According to PBEsol, Au3Nb4 (#191) has a density of electronic states g(E) within roughly 0.4 eV on either side of the Fermi level of 0.918 states/eV per atom.